* intermediate formed when TaCl5 undergoes gas-phase ligand exchange with Al(CH3)3 to yield Ta(CH3)Cl4 and Al(CH3)2Cl, singlet, with both the old and the new bonds: ωB97M-V//ωB97X-D3(BJ) (remark: not checked against measurements) enthalpy at 298 K relative to the separated reactants -82.1 kJ/mol
* product complex of the gas-phase ligand exchange Al(N(CH3)2)3 + Al(CH3)3 → Al(N(CH3)2)2(CH3) + Al(N(CH3)2)(CH3)2, singlet: ωB97M-V//ωB97X-D3(BJ) (remark: not checked against measurements) enthalpy at 298 K relative to the separated reactants -244.6 kJ/mol